Simulation summary

crystal; symmetry; case; method; remark; result
diamond cubic Si; Fd-3m; Au on Si's site next to In on Si's site, charge 0, spin 1, about C3v symmetry; HSE06; the ground state is unsure; "total spin population on the Au atoms 0.31 electrons; total spin population on the In atoms 0.01 electrons; total spin population on the Si atoms 1.68 electrons"
MgO; Fm-3m; Au on Mg's site, charge +1, spin 1, about Oh symmetry; DD-PBE0 on HSE06 geometries; -; "total spin population on the Au atoms 0.94 electrons; total spin population on the Mg atoms 0.01 electrons; total spin population on the O atoms 1.05 electrons"